Simulation summary

| Compound | Space group | Case | Method | E_vac − E_CBM [eV] |
|---|---|---|---|---|
| MnSnCl₆ | R3 | two-dimensional (2D) nanosheet, 1 ML | PBE | 4.93 |